Computed values

Q: What does DFT-PBEsol give for the (110) surface of LaNb2O6 (space group C2/m) (11.0 Å film)?
A: The calculated band gap is 0.00 eV.

Task: estimate the DFT-PBEsol result for a neutral tin vacancy (V(Sn)) (12-fold site) in ScCu5Sn2 (space group #123) (32-atom cell).
Answer: density of states within about 0.4 eV of the Fermi level 0.378 states/eV per atom

Task: estimate the vdW-DF3-opt1 result for a neutral Te vacancy in Y3AsTe2 (space group P-3m1) (54-atom cell).
Answer: density of states within about 0.4 eV of the Fermi level 0.505 states/eV per atom

Task: estimate the mTASK result for CrTeSe4 (space group #10).
Answer: calculated band gap 0.00 eV

Task: estimate the hybrid DFT (HSE06) result for Fr2MgF4(100) (space group #139) (10.5 Å film).
Answer: calculated smallest direct gap 5.826 eV

Task: estimate the DFT (r2SCAN) result for Mg2ZnN2(100) (space group #12) (13.9 Å film).
Answer: electron affinity 3.40 eV

Q: What does DFT (r2SCAN) give for Re substituting for Sn in LiNbO3-type ZnSnO3 (space group R3c) (1 in 8) (remark: doubtful)?
A: The largest spin moment on one atom is 1.752 μB.

Q: What does hybrid DFT (HSE06) give for Zr5Ag(101) (space group #123) (9.2 Å film)?
A: The work function is 3.38 eV.

Task: estimate the hybrid DFT (HSE06) result for IrNiCu4(110) (space group #123) (9.2 Å film).
Answer: density of states within about 0.2 eV of the Fermi level 0.614 states/eV per atom

Q: What does hybrid DFT (HSE06) give for the (100) surface of CoPdNi (space group C2/m) (5.3 Å film)?
A: The net magnetic moment is 1.19 μB/atom.

Q: What does DFT (LDA) give for the (10-10) surface of Sc2PdGa3 (space group P63/mmc) (13.7 Å film)?
A: The density of states within about 0.2 eV of the Fermi level is 0.850 states/eV per atom.

Task: estimate the Stillinger-Weber (force field) result for Cd2Zn3S2Se3 (space group #44).
Answer: shear modulus (Hill average) 29.62 GPa, Young's modulus (Hill average) 77.39 GPa, Poisson's ratio (Hill average) 0.306, longitudinal speed of sound in a polycrystal 4.552 km/s, transverse speed of sound in a polycrystal 2.405 km/s and elastic Debye temperature 279.8 K

Q: What does DFT (r2SCAN) give for ordered Sc0.4Al0.6N (space group #44)?
A: The lattice constant a is 3.221 Å, the lattice constant b is 16.73 Å and the lattice constant c is 4.414 Å.

Task: estimate the DFT-PBEsol result for lead on the indium site (Pb(In)) (site 3 of 3) in In6AlPSb6 (space group #1) (1 in 12).
Answer: lattice constant a 6.404 Å, lattice constant b 7.829 Å, lattice constant c 10.13 Å, mean distance from the doped site to its 4 nearest neighbours 2.946 Å and change in volume per atom 1.357 %

Q: What does hybrid DFT (HSE06) give for Pt8Ge(001) (space group #139) (5.9 Å film) (remark: doubtful: it includes the strain energy of another functional's geometry)?
A: The surface energy is 1.85 J/m2.

Task: estimate the optB88-vdW result for Sc2HfP2 (space group P4/mbm).
Answer: density of states within about 0.2 eV of the Fermi level 0.819 states/eV per atom

Task: estimate the hybrid DFT (HSE06) result for ordered Ga0.4Al0.6P(100) (space group #5) (17.3 Å film).
Answer: surface energy 1.65 J/m2

Task: estimate the DFT-PBEsol result for Nb3WVC5 (space group #160).
Answer: density of states within about 0.4 eV of the Fermi level 0.451 states/eV per atom

Q: What does WC give for SrNi4O8 (space group R-3m)?
A: The formation energy is -1.33 eV/atom.

Task: estimate the DFT-PBEsol result for FrZnI3 (space group Cmc21) (remark: doubtful: it relaxed to a cell whose proportions differ from the given one's by over 8%).
Answer: volume 42.5 Å³/atom

Task: estimate the DFT-PBEsol result for TiFeCuAl (space group #216).
Answer: bulk modulus 175 GPa

Q: What does HISS give for Zr4CuC2N(11-20) (space group #166) (6.6 Å film)?
A: The work function is 2.83 eV.

Q: What does r²SCAN+D3(BJ)-ATM give for a two-dimensional structure of GaBNP (space group #12) (3 layers)?
A: The ionization energy is 5.54 eV.

Q: What does optB88-vdW give for a neutral copper interstitial defect (Cu(i)) in NaBaGaF6 (space group #149) (27-atom cell)?
A: The net spin moment of the cell is 1 μB and the largest spin moment on one atom is 0.414 μB.

Q: What does MACE-MPA-0 (machine-learned potential) give for NaTiIrSn (space group #216)?
A: The volume is 16.9 Å³/atom.

Task: estimate the hybrid DFT (HSE06) result for a (11-20)-oriented slab of CuO2Br (about 9 Å thick (on the ordered crystal's own axes)) (remark: doubtful).
Answer: work function 6.29 eV

Q: What does r²SCAN+SOC give for La3N2S(11-20) (space group #164) (5.7 Å film)?
A: The work function is 2.10 eV.

Q: What does optB88-vdW give for monoclinic ZnAs2(001) (3.9 Å film)?
A: The electron affinity is 4.59 eV.

Q: What does BLYP+D3 give for BaSr3Sb2O (space group #107)?
A: The hole mass (harmonic mean over directions) is 0.263 m_e.

Task: estimate the hybrid DFT (HSE06) result for SrRuSn3(100) (space group #107) (4.8 Å film).
Answer: density of states within about 0.2 eV of the Fermi level 0.565 states/eV per atom

Task: estimate the MACE-MPA-0 (machine-learned potential) result for Pt2NiCuAl6 (space group #156).
Answer: bulk modulus 138 GPa

Task: estimate the vdW-DF-C09 result for TiCuAl (space group #107).
Answer: density of states within about 0.4 eV of the Fermi level 0.705 states/eV per atom